First-principles data

At the rev-vdW-DF2 level, the band of the N-C stretch of CH2 bonded to C and N (mixed with the C-C stretch of CH3 bonded to C; the lower in wavenumber of 2 such; one mode per cell) at the reacting site after the step O-H* + Hf(NEtMe)4 → O-Hf(NEtMe)3* + HNEtMe on α-cristobalite SiO2(101) surface with 4.9 single silanol groups per nm² (cell area 1.6 nm²) (remark: the product may have lower forms) shows a mean length of the stretching bonds of 1.485 Å.